Within r²SCAN, chalcopyrite AgAlSe2 is found to have an electron effective mass of 0.17 electron masses.
Cd3S2Br2 (space group R-3m) was studied in r²SCAN, where its electron effective mass equals 0.34 electron masses.
Within r²SCAN, rock-salt CaTe (space group Fm-3m) is found to have an electron effective mass of 0.38 electron masses.
Within r²SCAN, ordered SnSe0.5S0.5 (space group P21/m) is found to have an electron effective mass of 0.24 electron masses.